| formula | space group | case | theory | remark | result |
|---|---|---|---|---|---|
| sapphire (Al2O3) | - | Mg on the Al site neighboring Y on the Al site, charge 0, spin 1/2, about C1 symmetry | r2SCAN on HSE06 geometries | - | total net spin on aluminum atoms -0.02 electrons; total net spin on magnesium atoms 0.00 electrons; total net spin on oxygen atoms 1.00 electrons; total net spin on yttrium atoms 0.01 electrons |
| intermediate in the aqueous cleavage of the Si-C bond of SiF3-CH2Si(OH)3 (a cluster model of SiC or SiCO) by OH⁻ | - | 3 further explicit waters, etchant at 1 mol/L, associative path; at this point: adduct | ωB97M-V/SMD//B3LYP-D4 | - | WBI(Si–C_leaving) 0.68; net atomic charge of the silicon centre from intrinsic atomic orbitals 1.85 e; IAO charge on the leaving C -1.18 e |
| (100)-oriented orthorhombic Hf0.5Zr0.5O2 on amorphous SiO2 | - | added Al atom (bonded to 4 O at 1.75 to 1.85 Å; 0.9 Å into the orthorhombic Hf0.5Zr0.5O2 from the interface) at an O vacancy with 2 Al in place of Zr and Hf beside it (charge 0; 1.2 Å into the orthorhombic Hf0.5Zr0.5O2 from the interface) in a stack | PBEsol ΔSCF on HSE06 geometries | atoms' shifts narrowly missed their lab check; one small model of the interface; the alloy is an ordered stand-in | core-level Al 2p binding energy (from the valence band maximum of orthorhombic Hf0.5Zr0.5O2, calibrated to one measured line) 72.76 eV |
| intermediate of the gas-phase ligand exchange NiCp(NO) + Al(CH3)3 → Ni(CH3)(NO) + Al(CH3)2Cp | - | singlet, with both the old and the new bonds | ωB97X-D3(BJ) | spin-contaminated | entropy relative to the separated reactants at 298 K and 1 bar -153.4 J/(mol K); length of the additional Ni-Al bond between the two reactants 2.42 Å; Mayer bond index of the additional Ni–Al bond joining the two reactants 0.29; Hirshfeld group charge Q of the atoms originating from the first reactant 0.09 e; absolute value of the total spin population summed over the first reactant's atoms 0.01 |
| OH-terminated α-cristobalite SiO2(101) with 4.9 OH nm⁻² as single silanols | - | reaction O-B(NMe2)2* + H2O → O-B(NMe2)(OH)* + HNMe2 (co-reactant's ligand exchange; following O-H* + B(NMe2)3 → O-B(NMe2)2* + HNMe2; the grafted B is bonded to one O of the surface), 1.63 nm² cell | HSE06-D3(BJ)//r2SCAN+rVV10 with a CCSD(T) cluster correction | not checked against measurements | E_ads before reaction (negative = bound) -0.70 eV; reaction energy from separated reactants to separated products -0.23 eV; ΔE_rxn from separated reactants to products still adsorbed on the surface -0.93 eV; E_des of the gas-phase product 0.70 eV |
| substitutional fluorine impurity (F_O) in an amorphous oxide of Ga and Zn in the atomic ratio 1:1 | - | Fermi level at the conduction band minimum, against ½F2 and ½O2 | DD-PBE0 | a learned potential made the glass; not checked against measurements | root-mean-square deviation of the formation energy from its site average, charge +1 0.33 eV |
| c-Si | - | Bi substitutional neighboring a Te substitutional, charge 0, spin 1/2, about C3v symmetry, nucleus: Si with 4 Si at 2.35 to 2.36 Å, 5.72 Å from the atom with the most spin, mean of 6 alike | DD-PBE0 on HSE06 geometries | probably depends on the cell's size | N↑ − N↓ in the atom's Voronoi cell 0.006 electrons |
| InGaZnO4 | P2/m | Ga on Zn's site next to interstitial O, with its cations ordered, net spin 0 μB at charge +1 and 1 μB at charge 0, in a metastable form at charge +1 | HSE | a lower electronic state was found; one charge is never the lowest (negative U); the pair isn't bound at some charges; from an extrapolated curve; such values missed their lab check | E_rel (q = 0, from the q = +1 geometry) 4.17 eV |
| HF2⁻-mediated Ge–Si bond scission in the SiGe model cluster Ge(OH)F2-SiH3 in water | - | 3 further explicit waters, etchant at 1 mol/L, associative path | r2SCAN-D4/SMD//B3LYP-D4 | this method missed its lab check | G_rel of the reactant complex (RC) at 25 °C, with the infinitely separated reactants set to zero 13.6 kJ mol⁻¹; ΔG(INT1, adduct) at 25 °C relative to separated reactants -10.2 kJ mol⁻¹; ΔG(separated reactants → adduct Int2) at 25 °C 21.7 kJ mol⁻¹; free energy of the third transition state (Ge-Si bond breaking with hydrogen transfer) with respect to the isolated reactants at 25 °C 119.6 kJ mol⁻¹; ΔG of the product complex vs. separated reactants (25 °C) -33.8 kJ mol⁻¹ |
| gas-phase dissociation Ru(CO)3(NCMe)⁻ (rearranged) → Ru(CO)3⁻ + MeCN | - | NCMe: acetonitrile | ωB97M-V//ωB97X-D3(BJ) | not checked against measurements; the ion may have a lower form | 0 K dissociation energy 0.72 eV |
| Ru(acac)3(ads) + H(ads) → Ru(acac)2(ads) + Hacac(ads) on Ru(10-15) | - | Hacac: acetylacetone (enol), acac: acetylacetonate | rev-vdW-DF2 | this method missed its lab check; the path may rise further; the barrier may be far too high, as the path may not begin at the reactant's lowest pose; only an estimate, as no saddle converged | E_act vs. separately adsorbed reactants 0.50 eV |
| amorphous gallium zinc oxide with an atomic Ga:Zn ratio of 1:2 | - | O atom (bonded to 2 Ga and 1 Zn; 3.44 Å from the defect) at an O vacancy holding one H (charge +1; as H on metal; the missing O was bonded to 4 Zn; nearest metals Zn at 1.7 Å, Zn at 1.9 Å, Zn at 2.1 Å, Zn at 2.4 Å and Zn at 3.4 Å) | r²SCAN | such values missed their lab check; a learned potential made the glass; the sign means little, as η is near 1 | ¹⁷O NMR quadrupolar coupling parameter C_Q 4.47 MHz; asymmetry parameter η of the electric field gradient tensor 0.94 |
| beta-Si3N4 | - | B on the Si site neighboring Ge on the Si site, charge 0, spin 1/2, about Cs symmetry, nucleus: B with 4 N at 1.58 to 1.69 Å, part of the defect, 1.69 Å from the atom with the most spin | HSE | in a test radical the isotropic part was over 25% off the all-electron value | principal ¹¹B hyperfine coupling constant of smallest magnitude -11.2 MHz; intermediate-magnitude principal value of the ¹¹B hyperfine tensor -16.0 MHz; ¹¹B hyperfine tensor eigenvalue of largest magnitude -17.1 MHz; core polarisation term of the ¹¹B isotropic HFCC 1.68 MHz |
| SnClI3 + HI → SnI4 + HCl (gas-phase protonolysis) | - | - | ωB97X-D3(BJ) | - | Sn-I distance (new bond, first product) 2.62 Å; Mayer bond order (MBO) of the newly formed Sn–I bond in the first product 1.08; net atomic charge of Sn in the first product by Hirshfeld partitioning 0.29 e; d(H–Cl) of the new bond in the second product 1.28 Å; MBO(H–Cl) for the new bond in the second product 0.99 |
| gaseous SiHF2I | - | name: difluoroiodosilane | binary-encounter-Bethe (BEB) theory on Hartree-Fock orbitals with an ωB97M-V threshold | this method missed its lab check | maximum total electron ionization cross section σ_max 9.22 Å² |
| amorphous indium zinc oxide with an atomic In:Zn ratio of 1:1 | - | 13 O atoms (those within 4 Å of the defect) at an O vacancy (charge +2; the missing O was bonded to 3 In and 1 Zn; nearest metals Zn at 1.8 Å, In at 2.5 Å, In at 2.7 Å, In at 2.7 Å and Zn at 3.0 Å) | r²SCAN | not checked against measurements; a learned potential made the glass; includes a lasting rearrangement of the glass; without the cell's charged background, about 0.2 eV higher per unit of positive charge | average O 1s XPS binding-energy shift (initial-state approximation, referenced to the same atoms without the defect) -0.08 eV |
| tetragonal rutile SnO2 | - | Pt on the Sn site, charge +1, spin 1/2, about D2h symmetry, nucleus: O with 1 Pt at 1.94 Å and 2 Sn at 2.16 Å, 1.94 Å from the atom with the most spin, mean of 2 alike | DD-PBE0 on HSE06 geometries | - | ¹⁷O Fermi contact term -19.4 MHz; ¹⁷O anisotropic HFCC A_aniso (A∥ = A_iso + 2A_aniso) -34.0 MHz; ¹⁷O quadrupole coupling constant -5.73 MHz; N↑ − N↓ in the atom's Voronoi cell 0.205 electrons |
| near-interface V_O–F defect in the a-Al2O3/β-Ga2O3(-201) stack | - | 3.1 Å into the amorphous Al2O3 from interface 1 | HSE | one site in one model; not checked against measurements | binding energy of F relative to a free F atom (positive if bound), charge state +1 before and after binding 7.30 eV |
| GaN:Zn,Zr (16.7 and 16.7 cat%, respectively), layered hexagonal structure with the layers fixed flat | - | clamped to the wurtzite phase's (0001) plane at +2% biaxial strain, one quasi-random Ga32Zn8Zr8N48 cell | DFT-LDA | not checked against measurements | relative energy (wurtzite film = 0) 271.1 meV per formula unit |
| the reaction SiHCl* → SiH* + Cl* on Rh(100) | - | - | rev-vdW-DF2 | this method missed its lab check; the saddle is mainly another motion than the bond's breaking | energy barrier for the surface reaction from the adsorbed initial state 0.01 eV |
| clean (10-10)-oriented AlN surface | - | reaction GeH4(g) → GeH3* + H* (dissociative adsorption; GeH3 goes to the Al atom and H to the N atom) at two top atoms that face each other across a trough (bare Al and bare N), 1.23 nm² cell | transition-state theory on r2SCAN+rVV10 | this method missed its lab check on barriers | log rate (base 10, s⁻¹ per free site) with the gas at 1 Torr as the initial state, at 1100 °C 4.0; log rate (base 10, s⁻¹ per free site) with the gas at 1 Torr as the initial state, at 1350 °C 4.0; log rate (base 10, s⁻¹ per free site) with the gas at 1 Torr as the initial state, at 1600 °C 4.0; log10 of the rate coefficient in s⁻¹ for crossing the barrier out of the adsorbed state at 1100 °C 11.5; log10 of the rate coefficient in s⁻¹ for crossing the barrier out of the adsorbed state at 1350 °C 11.6; log10 of the rate coefficient in s⁻¹ for crossing the barrier out of the adsorbed state at 1600 °C 11.8 |
| InSb (space group F-43m) doped with 2.3×10²⁰ cm⁻³ Te occupying 1.56% of the Sb sublattice | - | periodic array of neutral dopants, at the undoped r2SCAN+rVV10 lattice, no spin-orbit coupling | r²SCAN | not checked against measurements | band velocity renormalization v/v_undoped at the Fermi surface (corrected for Brillouin-zone folding) 0.98; spectral weight of the band crossing EF after unfolding 98 %; proportion of the band's wavefunction weight on Te sites at E = EF 1.2 %; projected weight of the undoped band on the atom to be replaced, at the Fermi surface 0.7 % |
| gas-phase dissociative electron attachment e⁻ + LaCp2H → LaCpH + Cp⁻ | - | - | B2GP-PLYP-D3(BJ)//ωB97X-D3(BJ) | not checked against measurements | thermodynamic energy threshold E_thr at 0 K 2.72 eV |
| H interstitial (H_i) near the interface, o-HfO2(100) on a-Al2O3 | - | 0.2 Å into the amorphous Al2O3 from interface 1, bonded to 1 O at charge +1, bonded to 2 Al at charge -1 | HSE | one site in one model; its depth differs with its charge; this method missed its lab check; includes rebonding | offset ΔQ of the potential energy minima in the configuration coordinate diagram, +1/-1 8.1 amu^½ Å |